Simulation summary

W on Zr's site in monoclinic ZrO2 in P21/c (charge 0, spin 1, about C1 symmetry) was studied in DD-PBE0 on HSE06 geometries, where its spin population summed over all O atoms equals 0.42 electrons, its spin population summed over all W atoms equals 1.49 electrons and its spin population summed over all Zr atoms equals 0.09 electrons.
Within hybrid DFT (HSE06), rhenium replacing silicon in α-quartz SiO2 (q = 0, S = 1/2, approximately C2 symmetry) is found to have a spin population summed over all O atoms of 0.24 electrons, a spin population summed over all Re atoms of 0.73 electrons and a spin population summed over all Si atoms of 0.02 electrons.